harmonic transition-state theory on r2SCAN+rVV10//rev-vdW-DF2 predicts that the reaction Rh(acac)(CO)2* → Rh(acac)(CO)* + CO* on Rh(111) precovered with 23.5 B per nm² (1.57 nm² cell, acac: acetylacetonate) (remark: the same calculation in rev-vdW-DF2 missed its lab check on clean surfaces' barriers; the layer has a lower arrangement that the search missed; the surface itself rearranges; the search may have missed a lower arrangement of the layer; only an estimate, as no saddle converged; the slab's lower magnetic state isn't used; may be too fast, as any rise to the separated fragments isn't counted) has a log10 of the fraction of gas-phase collisions with the surface that lead to reaction at 300 °C of 0.0.

harmonic transition-state theory on optB88-vdW//rev-vdW-DF2 gives the reaction AlH3(N(CH3)3)* → AlH2(N(CH3)3)* + H* on Al-terminated θ-CuAl2(001) precovered with 2.2 dmap per nm² (1.83 nm² cell, dmap: 1-dimethylamino-2-propoxide) (remark: the same calculation in rev-vdW-DF2 missed its lab check on clean surfaces' barriers; the saddle has no imaginary mode on a rigid slab; the surface itself rearranges; may be too fast, as any rise to the separated fragments isn't counted) a log₁₀ of the reaction probability per gas-surface collision at 300 °C, without blocking by the layer of -1.7.

harmonic transition-state theory on r2SCAN+rVV10//rev-vdW-DF2 predicts that HCl* → Cl* + H* on O-precovered Ir(111) (5.8 O/nm²) (A = 1.03 nm²) (remark: the same calculation in rev-vdW-DF2 missed its lab check on clean surfaces' barriers; any barrier to entering the layer is left out) has a log₁₀ of the reaction probability per gas-surface collision at 300 °C, without blocking by the layer of 0.0.

harmonic transition-state theory on r2SCAN+rVV10//rev-vdW-DF2 predicts that the reaction RuCp2* → Ru(cyclo[CCHCHCHCH])(Cp)* + H* on Ru(0001) precovered with 10.1 O per nm² (A = 1.59 nm²) (remark: the same calculation in rev-vdW-DF2 missed its lab check on clean surfaces' barriers; the barrier may be too low, as DFT didn't follow the whole path; any barrier to entering the layer is left out; may be too fast, as any rise to the separated fragments isn't counted) has a log₁₀ of the reaction probability per gas-surface collision at 300 °C, without blocking by the layer of 0.0.